Mn2CoGa [No. 216] | GGA-PBEsol (remark: doubtful) | near-Fermi-level density of states (DOS, window half-width ≈ 0.2 eV): 0.296 states/eV per atom | average band velocity magnitude at E_F: 1.749 10⁵ m/s | near-E_F spin polarization: 78.88 % | largest atomic spin magnetic moment: 2.585 μ_B
BaZn [No. 123], using the BaMg cell parameters | AM05 | near-Fermi-level density of states (DOS, window half-width ≈ 0.2 eV): 0.841 states/eV per atom | average band velocity magnitude at E_F: 5.450 10⁵ m/s